- amorphous Ga2O3, O atom (bonded to 3 Ga; 3.86 Å from the defect) at interstitial H (charge +1; as a hydroxyl; nearest metals Ga at 2.4 Å, Ga at 2.5 Å, Ga at 2.6 Å, Ga at 2.7 Å and Ga at 3.2 Å): HSE06 on r2SCAN geometries (remark: such values missed their lab check; a learned potential made the glass) ¹⁷O C_Q 4.63 MHz
- the gas-phase dissociation SnMe3(dmp)⁺ (rearranged) → SnMe3⁺ + dmp, dmp: 3-dimethylaminopropyl: ωB97M-V//ωB97X-D3(BJ) (remark: not checked against measurements) fragmentation energy at 0 K 2.13 eV
- cleavage of the Si–N bond of the silicon nitride cluster model SiF3-NHSiH3 by H3PO4 in aqueous solution, extra explicit waters: 3, etchant: 1 M, mechanism: associative, path: alternative to the lowest found: DLPNO-CCSD(T)/CBS//B3LYP-D4 plus ωB97M-V/SMD solvation (remark: this method missed its lab check; rough, as a constrained structure stands in for a saddle; ωB97M-V's Si-N barriers are far below those from measured etch rates) largest free energy barrier at 25 °C measured from the reactants or any preceding minimum 39.4 kJ mol⁻¹
- a shorted capacitor of polar (Pca21) Hf0.5Zr0.5O2 (001) between Ta(110) electrodes, 8 cation planes thick, ordered alloy, bcc Ta strained to fit the film, abrupt single-domain model, polarization counted from cubic fluorite, planes counted from the interface that the polarization points away from: r2SCAN+rVV10 (remark: not checked against measurements) local density of states at the Fermi energy in cation plane 7 0.013 per eV per cation, local density of states at the Fermi energy in cation plane 8 0.21 per eV per cation
- bare (10-10) β-Si3N4, surface Si atom (bonded to 3 N, and to Cl of the adsorbate; 0.4 Å above the adsorbate-free surface's top heavy atom) beside reacted AlMe2Cl (split into CH3Al (on N), CH3 (on Si) and Cl (on Si)), at a coverage of 0.76/nm²: r2SCAN+rVV10 (remark: other products may be lower) smallest bonded Si–N distance 1.68 Å, distance from Si to its farthest bonded N neighbor 1.74 Å, d(Si–Cl_ads) 2.06 Å
- polar Pca2₁ Hf0.5Zr0.5O2 with anion-site N at 3.12% and charge-compensating O vacancies at 1.56% of the O sites, zero stress, single Hf16Zr16O61N2 SQS, homogeneous polarization switching via the tetragonal phase: r2SCAN+rVV10 volume per cation at the transition state 33.49 Å^3, calculated bandgap energy (at the transition state) 3.85 eV
- free-standing (112) slab of tetragonal (P42/nmc) Hf0.5Zr0.5O2 with 16 cation layers, indices in the a, b, c = 3.6, 3.6, 5.2 Å setting, Hf/Zr alternating plane by plane, adsorbate-free: r2SCAN+rVV10 (remark: this method missed its lab check; it may have no barrier to the lower form; only metastable) cation interlayer relaxation Δd_1,2 vs. bulk (counted from the surface inward, top and bottom averaged) -17.4 %, cation interlayer relaxation Δd_2,3 vs. bulk (counted from the surface inward, top and bottom averaged) 13.1 %, cation interlayer relaxation Δd_3,4 vs. bulk (counted from the surface inward, top and bottom averaged) -2.7 %, cation interlayer relaxation Δd_4,5 vs. bulk (counted from the surface inward, top and bottom averaged) 1.2 %, cation interlayer relaxation Δd_5,6 vs. bulk (counted from the surface inward, top and bottom averaged) 0.0 %, cation interlayer relaxation Δd_6,7 vs. bulk (counted from the surface inward, top and bottom averaged) -0.1 %
- a-SiO2 slab with 4.1 surface OH per nm², reaction O-H* + Ru(chd)(CO)3 → O-Ru(CO)3(chd·H)* (Ru(chd)(CO)3 = tricarbonyl(1,3-cyclohexadiene)ruthenium) at a full inhibitor layer of butylphosphonic acid (bound by BuPO3H2 + OH* → PC4H10O3* + H2O; 3.4 per nm²), less one molecule per cell,, 1.45 nm² supercell, gas pressure 10 Pa: transition-state theory on rev-vdW-DF2//r2SCAN+rVV10 (remark: not checked against measurements; one patch of a glass that a learned potential made; the product can fall back, so it assumes a further step that takes 1 s; the slab has a lower form; with estimated vibrations) base-10 logarithm of the per-site net rate in s⁻¹ at 150 °C, assuming no competing reactions -26.8, base-10 logarithm of the per-site net rate in s⁻¹ at 250 °C, assuming no competing reactions -24.6, base-10 logarithm of the per-site net rate in s⁻¹ at 350 °C, assuming no competing reactions -23.1
- a-HfO2 slab with 6.7 surface OH per nm², reaction O-[C3H9Si]* + Hf(MeCp)2Me(OMe) → O-Hf(MeCp)2(OMe)* + [C3H9Si]Me (Hf(MeCp)2Me(OMe) = methoxo(methyl)bis(methylcyclopentadienyl)hafnium) at a full inhibitor layer of (dimethylamino)trimethylsilane (bound by SiMe3(NMe2) + H* → SiC3H9* + C2H7N; 2.5 per nm²), less one molecule per cell,, 1.19 nm² of surface per supercell: HSE06-D3(BJ)//r2SCAN+rVV10 (remark: not checked against measurements; one patch of a glass that a learned potential made) reaction energy before product desorption, relative to the separated reactants -1.74 eV, ΔE_rxn (separated reactants → separated products) -1.04 eV
- bare RuAl(110), surface Ru atom (bonded to H, 6 Al and 4 Ru, and to Al of the adsorbate; 0.1 Å above the adsorbate-free surface's top heavy atom; one of 2 alike) beside intact adsorbed AlH3(NMe3), coverage 1.00 per nm²: r2SCAN ΔSCF on r2SCAN+rVV10 geometries (remark: its lab check passed, but had no case like this; partly dissociated, with a bond stretched by over 18%; its calibration, in a metal, may not carry over) Ru 3d5/2 binding energy (referenced to the Fermi level, calibrated to one measured line) 278.99 eV
- gas-phase dissociative ionization e⁻ + MoCpMe2 → MoMe2⁺ + Cp + 2 e⁻: B2GP-PLYP-D3(BJ)//ωB97X-D3(BJ) (remark: not checked against measurements; a ground state's spin is unsure) thermochemical reaction threshold ΔE(0 K) 10.83 eV
- polar orthorhombic (Pca21) HfO2 with Ce on 6.25% of the cation sites, (111) film at 0% biaxial strain, one quasi-random Hf30Ce2O64 cell: r2SCAN meta-GGA (remark: not checked against measurements) lattice parameter a 5.264 Å, unit-cell dimension along the b axis 5.063 Å, cell length c 5.093 Å
- gas-phase protolysis Ru(EtCp)(dmpd) + CH3OH → Ru(CH3O)(dmpd) + EtCpH, EtCpH: 1-ethylcyclopentadiene, dmpd: 2,4-dimethylpentadienyl: ωB97M-V//ωB97X-D3(BJ) (remark: this method missed its lab check on activation energies; the saddle lies below the separated products) ΔH‡(298 K) relative to separated reactants on the singlet surface 167.6 kJ mol⁻¹
- amorphous In-Ga-Zn-O (In:Ga:Zn = 1:3:6), Zn atom (bonded to 4 O; 3.28 Å from the defect) at interstitial H (charge -1; as H on metal; nearest metals Ga at 1.6 Å, Ga at 2.3 Å, Zn at 2.6 Å, Zn at 3.1 Å and Zn at 3.3 Å): HSE06 on r2SCAN geometries (remark: such values missed their lab check; a learned potential made the glass; usually not the lowest form at this charge) electric quadrupole interaction constant C_Q(⁶⁷Zn) -12.1 MHz
- free pair of neutral indium and xenon atoms, stationary In atom bombarded by Xe at the stated lab energy, classical treatment, repulsive wall only, lowest state found: scalar-relativistic r2SCAN (remark: not checked against measurements) nuclear stopping cross section at 214 eV 627 eV Å², nuclear stopping cross section at 643 eV 1190 eV Å², nuclear stopping cross section at 2143 eV 2250 eV Å², nuclear stopping cross section at 6430 eV 3610 eV Å²
- H2 adsorbed on the Rh(111) surface precovered with 9.9 × 10^14 O atoms/cm², slab area 1.01 × 10⁻¹⁴ cm² per cell: optB88-vdW//rev-vdW-DF2 (remark: the same calculation in rev-vdW-DF2 missed its lab check on clean surfaces; it may split as it lands; the search may have missed a lower arrangement of the layer; it binds differently on the clean surface) adsorption energy relative to that on the clean surface (positive = destabilized) 0.29 eV
- gas-phase dissociative electron attachment e⁻ + GeMe3(StBu) → GeMe3⁻ + StBu: PBE0-D3(BJ)//ωB97X-D3(BJ) (remark: not checked against measurements) thermochemical reaction threshold ΔE(0 K) 2.23 eV
- reaction SiH(NSi2H6)(g) → Si(NSi2H6)(g) + H(g): PBE0-D3(BJ)//ωB97X-D3(BJ) (remark: not checked against measurements) bond dissociation energy (BDE) at 0 K 3.03 eV
- surface dissociation step BBB* + * → B2* + B* on Co/Si-terminated CoSi(100): harmonic transition-state theory on RPBE//rev-vdW-DF2 (remark: the surface itself rearranges; an adsorbed atom has sunk below the surface; the saddle has no imaginary mode on a rigid slab) lg(k_fwd/s⁻¹) at 200 °C 1.8, lg(k_fwd/s⁻¹) at 300 °C 3.8, lg(k_fwd/s⁻¹) at 400 °C 5.2
- Ta in Im-3m, #229, Co in solid solution: RPBE on r2SCAN geometries (remark: the same calculation in r2SCAN missed its lab check on differences between solutes) equilibrium vacancy-mechanism diffusion activation energy Q, measured from its lowest-energy site 4.02 eV
- gaseous GaBr3(C2H4), name: tribromo(ethylene)gallium: ωB97X-D3(BJ) center-to-ligand Ga-Br separation 2.280 Å, center-to-ligand Ga-C separation 2.586 Å, θ_min(Br–Ga–Br) 117 °, widest Br–Ga–Br angle 118 °, smallest Br-Ga-C2H4 angle 96 degrees, largest Br-Ga-C2H4 angle 102 degrees
- gas-phase ion-pair formation e⁻ + AcOnBu → CH3CH2CH2CH2O⁻ + CH3CO⁺ + e⁻, parent molecule: butyl acetate: B2GP-PLYP-D3(BJ)//ωB97X-D3(BJ) (remark: not checked against measurements) thermochemical reaction threshold ΔE(0 K) 9.40 eV
- the gas-phase reaction TeHI → Te + HI: ωB97M-V//PBE0-D3(BJ) (remark: not checked against measurements; spin-contaminated; the products need a change of spin) single-step barrier height in enthalpy at 298 K 157.1 kJ mol⁻¹, one-step Gibbs energy of the transition state relative to the reactants at 298 K and 1 bar 155 kJ mol⁻¹, one-step Gibbs energy of the transition state relative to the reactants at 500 K and 1 bar 155 kJ mol⁻¹, one-step Gibbs energy of the transition state relative to the reactants at 700 K and 1 bar 156 kJ mol⁻¹
- aqueous conversion of [Fe(C2H7NO)(H2O)5]³⁺ (octahedral, sextet, ligand bound by 1 alcohol O, protonated at amine N) to [Fe(C2H8NO)(OH)(H2O)4]³⁺ (octahedral, sextet, ligand bound by 1 alcohol OH, protonated at amine N and coordinated alcohol O), balanced by liquid water; ligand, in any protonation state: ethanolamine: r2SCAN-D4/SMD//B3LYP-D4 with no outer waters (remark: not checked against measurements) standard Gibbs free energy change at 25 °C 10.4 kJ mol⁻¹
- amorphous InGaZnO4 surface with OH at an areal density of 6.9 nm⁻², Cl atom (bonded to Si; accepting an H bond from O; one of 3 alike) of intact adsorbed SiCl4, at a coverage of 0.86/nm²: HSE06 ΔSCF on r2SCAN+rVV10 geometries (remark: not checked against measurements; one small patch, and a learned potential made the glass; the surface is metastable, as it has a lower form; at best metastable, as a reacted form is lower) EB(Cl 2p3/2) − EB(Cl 2p3/2, Cl bonded to Si in SiCl4 gas) -2.98 eV
- gas-phase dissociative ionization e⁻ + Te(OH)(OEt) → Te(OEt) + OH⁺ + 2 e⁻: r2SCAN-D4//ωB97X-D3(BJ) (remark: not checked against measurements) thermochemical reaction threshold ΔE(0 K) 15.76 eV
- Al7BN8 in Cm, #8, substitutional La impurity at the B site (LaB), atomically ordered alloy: DD-RSH-CAM (remark: the carriers may be the host's own) zero-phonon line energy E_ZPL for capture of an electron by the defect with charge +1 5.22 eV, E_rel (e⁻ capture at q = +1) 0.80 eV, ⟨ħω⟩ (e⁻ capture, initial q = +1) 82 meV, lower limit of the Huang-Rhys parameter for electron capture at q = +1 9.8, configuration-coordinate crossing-point barrier for electron capture by the +1 charge state 6.13 eV, free-to-bound emission peak (radiative electron capture, initial q = +1) 4.42 eV
- free pair of neutral sodium and argon atoms, lowest electronic state found, relative to the separated-atom limit: scalar-relativistic r2SCAN (remark: not checked against measurements) pair potential V(r) at r = 2.6 Å 0.230 eV, pair potential V(r) at r = 2.8 Å 0.144 eV, pair potential V(r) at r = 3 Å 0.095 eV, pair potential V(r) at r = 3.25 Å 0.058 eV
- H-covered Si(001)-2×1 with unrebonded SB steps, reaction PH3(g) + H* → PH2* + H2(g) (exchange with a surface group; the two bonds swap partners) at a surface Si atom at a step's edge, 4.73 nm² cell: transition-state theory on RPBE//r2SCAN+rVV10 (remark: not checked against measurements) log10 of the reaction rate per free site in s⁻¹ from the gas at 1 Torr and 400 °C -16.2, log10 of the reaction rate per free site in s⁻¹ from the gas at 1 Torr and 600 °C -11.8, log10 of the reaction rate per free site in s⁻¹ from the gas at 1 Torr and 800 °C -9.0, log10 of the reaction rate per free site in s⁻¹ from the gas at 1 Torr and 1000 °C -7.1
- gaseous HfCp2Cl, name: chlorobis(cyclopentadienyl)hafnium: r2SCAN-D4//ωB97X-D3(BJ) (remark: not checked against measurements) vertical ionization potential 6.05 eV, ionization energy (adiabatic) 6.00 eV, VEA 0.20 eV, adiabatic electron affinity EA_ad 0.44 eV, vertical detachment energy of the anion 0.53 eV
- sulfur adatom on a clean tungsten (110) surface, surface coverage 0.88 /nm²: vdW-DF2 shortest S-W bond length between adsorbate and surface 2.46 Å
- a-SiC:H (42 at.% H, Si40C44H60), reaction Si-C + NH3 → Si-NH2 + H-C of one molecule with one Si-C bond, single typical site, bond length 1.9 Å, first shell of target Si: 4 C, of leaving C: 2 H and 2 Si, angles to the bond at C: 106°, 108°, 109°: PBE0-D3(BJ) on r2SCAN+rVV10 geometries (remark: barely checked against measurements; the glass is a bond-switching model; probably about 0.2 eV too low, to judge by coupled cluster on molecules) TS energy (relative to the isolated molecule and bare glass) 3.61 eV, transition-state energy above the molecule's lowest state beside the bond 3.64 eV